Calculated properties

| compound | symmetry | system | functional | result |
|---|---|---|---|---|
| ordered Sb2Se0.5Te2.5 | Cm, monoclinic | Si atom occupying a Sb lattice site (site 3 of 4), with 12.5% silicon | r2SCAN | lattice parameter along the a axis 21.32 Å; lattice constant b 4.213 Å; lattice constant c 7.272 Å; mean distance between the dopant and its 6 nearest neighbours 2.983 Å; per-atom volume change ΔV/V0 -2.385 % |
| barium lanthanum hafnium oxide (BaLa2HfO6) | - | (001) thin film, thickness: approx. 9 Å, indexing: ordered cell, substitution: Bi for outermost La | HSE06@PBE | ionization energy 6.35 eV |